Simulation summary

Task: estimate the PET-MAD-S 1.6+D3(BJ) (machine-learned potential) result for ordered Hf0.75Zr0.25O2 (P-42m) ((001) plane strained biaxially by -3.6%).
Answer: energy relative to the unstrained cell 57.44 meV/atom and mean in-plane stress, positive in tension -24.23 GPa